Computed values

SiTeS (Cc, no. 9); r²SCAN+rVV10; magnetic moment 0.0 μB/atom
ThMnNi₄ (Cmmm, no. 65); r2SCAN; magnetic moment 0.8 μB/atom